Calculated properties

According to HISS, an Al-site vacancy in theta-alumina (C2/m, no. 12) (on the Al site with 4 O neighbours at a mean 1.77 Å, net spin 2 μB at charge -1 and 1 μB at charge -2, in a metastable form at charge -2) has a ΔQ (-1/-2) of 1.58 amu^½ Å and a largest atomic displacement between the -1 and -2 charge states of 0.16 Å.
At the DFT-PBEsol level, the band of the symmetric Si-C stretch of CH3 bonded to Si (one mode per cell) at the reacting site after the step SiMe3(NMe2) → SiMe3* + NMe2* on clean β-Si3N4(0001) surface (1.5 nm² cell) (remark: such values missed their lab check in r2SCAN+rVV10; the product may have lower forms) shows a wave number (harmonic) of 668 1/cm.
At the r2SCAN on HSE06 geometries level, Zn incorporated on the Al sublattice in wurtzite aluminum nitride (charge 0, spin 1/2, about C3v symmetry, nucleus: N with 3 Al at 1.85 to 1.89 Å and 1 Zn at 1.97 Å, 3.3 Å from the atom with the most spin, mean of 3 alike) shows an e²Qq/h (¹⁴N) of 0.95 MHz and a spin density integrated over the atom's Voronoi cell of 0.058 electrons.
At the DFT-HSE06 level, Al incorporated on the Si sublattice next to the H interstitial in zircon-type ZrSiO4 (charge -1, spin 1/2, about C1 symmetry, nucleus: Zr with 8 O at 2.17 to 2.34 Å and 1 H at 2.49 Å, with the most spin) (remark: this charge is never the stable one) shows a spin density integrated over the atom's Voronoi cell of 0.719 electrons, a Ns↑ − Ns↓ in the atom's PAW sphere of 0.065 electrons, a PAW-sphere p spin population of the atom of -0.003 electrons, a Nd↑ − Nd↓ in the atom's PAW sphere of 0.574 electrons and a f-orbital spin population in the atom's PAW sphere of 0.001 electrons.
According to RPBE//rev-vdW-DF2, adsorbed CH3 on tetragonal MoSi2(112) (Si termination, 19.4 Mo/nm² preadsorbed) (1.24 nm² cell) (remark: the same calculation in rev-vdW-DF2 missed its lab check on clean surfaces; the surface itself rearranges; the layer rearranges into a lower form than its reference) has an adsorption energy E_ads (negative = bound) of -2.64 eV and a shift in adsorption energy vs. the clean surface (positive if weaker) of -0.16 eV.
According to harmonic transition-state theory on optB88-vdW//rev-vdW-DF2, the reaction SiH3CH3* → SiH2CH3* + H* on Si-terminated IrSi(011) (axes b < a < c) precovered with 2.5 CH2CHCH2 per nm² (1.57 nm² cell) (remark: the same calculation in rev-vdW-DF2 missed its lab check on clean surfaces' barriers) has a log10 of the forward rate coefficient in s⁻¹ at 200 °C of 7.9, a log10 of the forward rate coefficient in s⁻¹ at 300 °C of 8.5, a log10 of the forward rate coefficient in s⁻¹ at 400 °C of 8.9 and a log10(k_rev/s⁻¹) at 300 °C, per site at unit coverages of -4.7.
At the PBEsol on r2SCAN geometries level, the recoil ejection of TiF from the surface of fluorinated anatase TiO2(001), with 4.7 terminal F per nm² (kick along the outward normal to the group TiF as a whole, which has 4 Ti-O bonds to the surface and whose Ti lies 1.45 Å below the highest atom, 1.28 nm² cell at 0 K) (remark: not checked against measurements) shows a rigid separation energy of neutral TiF from the surface (no atoms relaxed) of 16.91 eV.
At the r2SCAN+rVV10//rev-vdW-DF2 level, the splitting of adsorbed SiH2N(C(CH3)(NCH3))(CH3) into surface-bound SiH2 and N,N'-dimethylacetamidinate fragments on the CoSi2(110) face terminated by both cobalt and silicon (Me-amd: N,N'-dimethylacetamidinate) (remark: not checked against measurements) shows a reaction energy at infinite separation of the adsorbed species of -0.20 eV.
According to binary-encounter-Bethe (BEB) theory on G0W0 levels//ωB97X-D3(BJ), gaseous MgEt(OH) (name: ethyl(hydroxo)magnesium) (remark: not checked against measurements) has a total EI cross section (10 eV) of 0.165 Å², a total EI cross section (12 eV) of 0.734 Å², a total EI cross section (15 eV) of 2.19 Å², a total EI cross section (20 eV) of 4.84 Å², a total EI cross section (30 eV) of 8.36 Å² and a total EI cross section (50 eV) of 11.0 Å².
According to optB88-vdW//rev-vdW-DF2, AlH(CH3) adsorbed on Al-terminated RuAl(100) precovered with 13.0 F per nm² (1.07 nm² cell) (remark: the same calculation in rev-vdW-DF2 missed its lab check on clean surfaces; a bond is so stretched that an adsorbate may be little more than its pieces; the layer rearranges into a higher form than its reference, and a lower one may exist) has a formation energy relative to Al(s) and CH4(g) of -2.84 eV.
At the RPBE at r2SCAN's lattice level, S incorporated on the O sublattice next to Sc incorporated on the Hf sublattice in m-hafnium oxide (charge +3, at a 3-fold site of O, C1 symmetry) shows an interatomic distance d_S–O from the defect S, averaged over 2 adjacent O atoms of 1.667 Å.
At the PBE0-D3(BJ)//ωB97X-D3(BJ) level, the product complex of the gas-phase abstraction Ru(cod)(CO)3 + NH2 → Ru(cyclo[CH2CH2CHCHCH2CHCHCH])(CO)3 + NH3 (doublet; cod: 1,5-cyclooctadiene) (remark: not checked against measurements) shows a relative enthalpy ΔH at 298 K (isolated reactants taken as zero) of -104.8 kJ mol⁻¹.
At the r2SCAN molecular dynamics level, the recoil ejection of F from the surface of fluorine-modified monolayer MoS2 with 1.4 F per nm² (kick along the outward normal to the F atom, which has 1 F-S bond to the surface and is outermost, 1.40 nm² cell at 0 K, one trajectory after a recoil of 2.715 eV) shows a force on F at 10.26 fs (positive back toward the surface) of 1.74 eV/Å, a force on F at 23.44 fs (positive back toward the surface) of 1.43 eV/Å, a force on F at 40.62 fs (positive back toward the surface) of 0.56 eV/Å, a force on F at 60.23 fs (positive back toward the surface) of 0.09 eV/Å and a force on F at 79.84 fs (positive back toward the surface) of 0.08 eV/Å.
At the DFT-r2SCAN level, an O atom (bonded to 3 Ga and 1 Zn; 3.75 Å from the defect) at interstitial H (charge -1; as a hydroxyl; nearest metals Ga at 2.4 Å, Zn at 2.5 Å, Zn at 2.6 Å, Zn at 2.6 Å and Ga at 2.7 Å) in amorphous Ga-Zn oxide (Ga:Zn = 2:1) (remark: such values missed their lab check; a learned potential made the glass; metals trap two of the electrons; includes a lasting rearrangement of the glass) shows an electric quadrupole coupling constant C_Q of the O-17 nucleus of -2.49 MHz and an EFG asymmetry parameter η of 0.52.
At the rev-vdW-DF2 level, the band of the antisymmetric deformation of CH3 bonded to Si (6 modes per cell) at the reacting site after the step Hf-O-H* + SiMe3(NMe2) → Hf-O-SiMe3* + HNMe2 (earlier: HfCl4 binds at O-H and loses Cl as HCl, then H2O replaces the grafted group's Cl with OH, releasing HCl (three times)) on α-cristobalite SiO2(101) surface with 4.9 single silanol groups per nm² (1.6 nm² cell) (remark: such values missed their lab check in r2SCAN+rVV10; another conformer than in r2SCAN+rVV10; the product may have lower forms) shows a harmonic band position averaged over modes with intensities as weights of 1406 1/cm.
According to DFT-r2SCAN, Ga on As's site next to interstitial Li in zinc-blende GaAs (F-43m) (in its lowest form at each charge) has a minimum principal component of the elastic dipole tensor for q = 0 (positive = expansive) of 0.7 eV, a middle principal value of the elastic dipole tensor Pij at q = 0 (positive = expands the crystal) of 6.3 eV and a maximum eigenvalue of the elastic dipole tensor Pij for q = 0 (positive = expansive) of 7.8 eV.
According to rev-vdW-DF2, an ordered monolayer of the alcohol C8H18O (R-OH → RO* + H*, R = octyl, H* on a surface anion) on unmodified ZrO2(001) in the monoclinic phase (3.73 molecules per nm², 1 per cell) (remark: this kind of calculation missed its lab check) has a z_max(molecules) − z_max(uncoated surface), excluding H atoms of 7.5 Å.
At the PBE0-D3(BJ)/SMD//B3LYP-D4 level, Si–N bond scission by NH4⁺/HF2⁻ in water for the Si(NH2)3-N(SiH3)2 cluster model of silicon nitride (3 further explicit waters, etchant at 1 mol/L, its parts already together, associative path) (remark: this method missed its lab check) shows a G(first intermediate, adduct) − G(separated reactants) at 25 °C of -29.6 kJ mol⁻¹, a Gibbs energy ΔG of transition state 2 (transfer of hydrogen) relative to the infinitely separated reactants at 25 °C of -19.0 kJ mol⁻¹ and a G_rel of the 3rd TS (Si-F bond-forming step, T = 25 °C, zero at separated reactants) of -2.3 kJ mol⁻¹.
At the DFT-r2SCAN level, an O atom (bonded to 2 In and 1 Zn; 3.33 Å from the defect) at an O vacancy holding two H (charge +2; as one H on metal and a hydroxyl; the missing O was bonded to 3 In and 1 Zn; nearest metals In at 2.1 Å, In at 2.1 Å, Zn at 2.5 Å, In at 2.6 Å and Zn at 3.2 Å) in amorphous 2:1:3 indium-gallium-zinc oxide (remark: not checked against measurements; a learned potential made the glass; without the cell's charged background, about 0.2 eV higher per unit of positive charge; with the core hole its sign may differ) shows a ΔEB(O 1s, initial state) with respect to the pristine-film O average of 0.56 eV and an initial-state ΔBE(O 1s) vs. the same atom without the defect of 0.37 eV.
According to rev-vdW-DF2//r2SCAN+rVV10, the etch step (*N)(*O)2Si(NH2) + HF(g) + H2O(g) → (*N)(*O)2SiF + H2O(g) + NH3(g) (HF replacing NH2, with H2O as the proton's relay) on amorphous Si2N2O surface with 1.7 NH2/nm², 3.4 OH/nm² and 3.4 NH/nm² (at the Si that starts bonded to O at 1.63, O at 1.64, N at 1.71 and N at 1.72 Å, whose 1.71 Å bond breaks, 1.18 nm² cell) (remark: r2SCAN+rVV10 missed its lab check on barriers; its edge-sharing tetrahedra may be unusually reactive; one patch of a glass that a learned potential made; one site of one small amorphous model; the surface is metastable, as it has a lower form) has an activation barrier relative to the adsorbed reactants of 0.66 eV.
At the HSE06 on r2SCAN geometries level, an In atom (neighbours O at 2.08, 2.11, 2.14, 2.17 and 2.20 Å; nearest metal Zn at 3.06 Å; 4.86 Å from the defect) at an O vacancy with one H 2.7 Å away (charge 0; as H on metal; the missing O was bonded to 2 In and 2 Zn; the metals nearest to the vacant site are In at 2.0 Å, Zn at 2.0 Å, In at 2.2 Å, Zn at 2.7 Å and Ga at 3.6 Å) in amorphous 5:1:6 indium-gallium-zinc oxide (remark: not checked against measurements; a learned potential made the glass; this method's Ga and In couplings were 30 to 70% too small in two measured radicals; the isotropic part lacks core polarization; this form is never the stable one in HSE06) shows an isotropic hyperfine interaction with the indium-115 nucleus of 30.0 MHz, a ¹¹⁵In hyperfine coupling tensor principal component (smallest in magnitude) of 28.7 MHz, an intermediate-magnitude principal value of the ¹¹⁵In hyperfine tensor of 28.7 MHz and a principal ¹¹⁵In hyperfine coupling constant of greatest magnitude of 32.5 MHz.
According to DFT-r2SCAN, arsenic impurity at the CSL Σ7 (21-30)[0001] symmetric tilt boundary in close-packed hexagonal ruthenium (substituting for Ru 2.3 Å from the boundary plane, one solute atom per 0.61 nm²) (remark: this method missed its lab check) has an E_seg vs. substitutional solute in bulk Ru (E_seg < 0: segregation favored) of -0.91 eV.
At the HSE06 on r2SCAN geometries level, MgZnO2 (Pmc21) with Sn on 6.25% of the Mg sites (1.3×10²¹ cm⁻³) (ordered alloy, periodic array of neutral dopants, at the undoped r2SCAN lattice, no spin-orbit coupling) (remark: not checked against measurements) shows a computed centroid of the lowest in-gap impurity band above the VBM of 0.11 eV, a computed minimum energy of the lowest impurity band in the band gap, measured from the valence band maximum of 0.05 eV, a computed lowest gap impurity band, upper edge above the VBM of 0.14 eV, an occupation of the lowest dopant-induced band in the gap of 100 %, a Sn weight of the lowest impurity band in the band gap of 0.0 % and a share on Sn's neighbours of the lowest impurity band in the gap of 22 %.
According to transition-state theory on PBEsol with r2SCAN+rVV10's prefactor, a lone Hf adatom at a square-microfaceted A step on Ir(111) (remark: the same calculation in r2SCAN+rVV10 missed its lab check on barriers) has a hopping rate per path along the step edge, at its foot, at 25 °C of 11 s⁻¹, a hopping rate per path along the step edge, at its foot, at 100 °C of 2100 s⁻¹, a hopping rate per path along the step edge, at its foot, at 250 °C of 830000 s⁻¹ and a hopping rate per path along the step edge, at its foot, at 400 °C of 2.3e+07 s⁻¹.